DFT results

| crystal | case | theory | remark | stable defect charge at EF − EV = 0, with EV that of a-Al2O3 [e] | q(EF = E_CBM), a-Al2O3 [e] |
|---|---|---|---|---|---|
| near-interface oxygen vacancy in a-Al2O3/a-SiO2 | in the amorphous Al2O3, 2.6 Å away from interface 1 | TASK | one site in one model; shallow levels aren't counted; a nearby site is lower; a lower state of another sort isn't counted; a lower structure may be missing | 2 | -2 |